First-principles data

TiSi$_{2}$ [Cmcm, No. 63], Ti-rich by 0.2 at.%
functional: r2SCAN + dilute-defect thermodynamics
remark: this method missed its lab check on diffusion in compounds; a lower path may exist
effective activation energy at 300 °C of diffusion by the Ti vacancy, formation plus migration (along c): 6.87 eV
effective activation energy at 300 °C of diffusion by the divacancy, formation plus migration (along c): 5.06 eV
effective activation energy at 300 °C of diffusion by the Ti interstitial, formation plus migration (along c): 5.54 eV

Ti$_{5}$Si$_{3}$ [P6$_{3}$/mcm, No. 193], Si-rich by 0.2 at.%
functional: RPBE + dilute-defect thermodynamics
remark: the same calculation in r2SCAN missed its lab check on diffusion in compounds
effective activation energy at 300 °C of diffusion by the Ti vacancy, formation plus migration (in the basal plane): 4.52 eV
effective activation energy at 300 °C of diffusion by the divacancy, formation plus migration (in the basal plane): 6.37 eV